Computed values

We ran HISS on Mn2SiSe4 (#65) and found that its maximum spin magnetic moment on a single atom is 4.585 μB.
We ran LDA on InGa3Al2N6 (#25) and found that its hole eff. mass (directional harmonic avg.) is 0.856 m_0.
We ran AM05 on Sr2YScAg2Se6 (#8) and found that its calculated bandgap energy is 0.55 eV.
We ran r²SCAN+SOC on W6MoRh (#65) and found that its cell volume per atom is 15.6 A^3/atom.
When Zr2HfGa5 (#107) is calculated with PBEsol, the calculated bandgap energy is 0.00 eV.
We ran HSE06 on Zr2Ru3Si (#166) and found that its D(E) averaged from about 0.2 eV below to about 0.2 eV above EF is 0.748 states/eV per atom.
When Ti3CrN4 (#221) is calculated with AM05 (remark: doubtful: it includes the strain energy of another functional's geometry), the enthalpy of mixing ΔH_mix from the Fm-3m end members TiN and CrN is -27.37 meV/atom.
We ran r2SCAN on In3NAs2 (#156) and found that its lowest ω_opt(Γ) (< 0 if imaginary) is 36.78 cm⁻¹.
We ran PET-OMat-S (machine-learned potential) on PbCdSn2Te4 (#10) (-2.4% uniaxial strain along [001]) (remark: without LO-TO splitting) and found that its maximum zone-center phonon frequency (no LO-TO splitting) is 111 cm⁻¹.
We ran PET-OMAD-S (machine-learned potential) on BeAg2Br4 (#121) and found that its cell volume per atom is 28.2 A^3/atom.
When K2N3Br (P4/mbm) is calculated with PET-OMat-S (machine-learned potential), the bulk modulus is 17 GPa.
When ordered AlAs0.6Sb0.4 (#44) is calculated with SCAN, the formation enthalpy is -0.42 eV per atom.
We ran r2SCAN on BaAsH (#160) (on the lattice of BaPH) and found that its calculated smallest direct gap is 1.329 eV.
We ran PET-OMat-S (machine-learned potential) on YCdSi (P-62m) and found that its cell volume per atom is 21.6 A^3/atom.
We ran PET-MAD-S 1.6 (machine-learned potential) on Rb2NaIrCl6 (#87) and found that its lowest ω_opt(Γ) (< 0 if imaginary) is 12.95 cm⁻¹.
When ordered Mg0.4Hg0.6O (#139) is calculated with LDA, the D(E) averaged from about 0.2 eV below to about 0.2 eV above EF is 0.282 states/eV per atom.
We ran PBEsol on GeSi5C5Sn (#156) (+0.8% biaxial strain in the (0001) plane) and found that its cell volume per atom is 12.7 A^3/atom.
When CsRbPdCl4 (#47) is calculated with N12, the cell volume per atom is 35.7 A^3/atom.
When MgCdHgSe3 (#8) is calculated with M06-2X, the calculated smallest direct gap is 3.805 eV.
When Ag2AuSbTe4 (#121) is calculated with r2SCAN (remark: without LO-TO splitting), the maximum zone-center phonon frequency (no LO-TO splitting) is 165 cm⁻¹.
We ran LDA on RbNaBr2 (P4/nmm) and found that its conduction-band effective mass is 0.34 m_0.
When Zr2Al3Ge (#25) is calculated with PBEsol, the bulk modulus is 109 GPa.
When CuBiOTe (#129) (-1.5% uniaxial strain along [100]) is calculated with vdW-DF-cx, the D(E) averaged from about 0.2 eV below to about 0.2 eV above EF is 0.107 states/eV per atom.
We ran MGGAC on MgCN2 (#166) and found that its calculated smallest direct gap is 1.402 eV.
When La2YScO6 (#187) is calculated with r²SCAN+D3(BJ), the mean electronic dielectric constant ε∞ is 3.540, the long-wavelength refractive index n∞ averaged over polarisation directions is 1.881 and the birefringence Δn (ne − no) is 0.239.
We ran PBEsol+SOC on La3As2Bi (#164) and found that its D(E) averaged from about 0.2 eV below to about 0.2 eV above EF is 0.218 states/eV per atom.
When Nb2SSe3 (P3m1) is calculated with LDA, the cell volume per atom is 19.4 A^3/atom.
When Cu3Au-type Ni3In is calculated with HSE06, the D(E) averaged from about 0.2 eV below to about 0.2 eV above EF is 0.323 states/eV per atom, the spin polarisation of the electronic states near the Fermi level is -3.33 % and the maximum spin magnetic moment on a single atom is 0.570 μB.
When AlSiSe (#166) is calculated with rev-vdW-DF2, the formation enthalpy is -0.51 eV per atom.
We ran PBEsol on ordered Sr3As1.5P0.5 (#8) and found that its hole eff. mass (directional harmonic avg.) is 0.281 m_0, its Hill shear modulus is 17.42 GPa, its E_VRH is 45.07 GPa, its highest Γ-point phonon frequency of the simulation cell is 215.6 cm⁻¹, its enthalpy of mixing ΔH_mix from the P-3m1 end members Sr3P2 and Sr3As2 is 2.016 meV/atom and its Poisson's ratio (Voigt–Reuss–Hill average) is 0.293.
When ordered Sn0.25Ge0.75 (#160) (+0.5% biaxial strain in the (0001) plane) is calculated with r2SCAN, the cell volume per atom is 26.0 A^3/atom.
We ran PBEsol on BaLaNi2Sb2 (#164) and found that its lowest ω_opt(Γ) (< 0 if imaginary) is 56.63 cm⁻¹.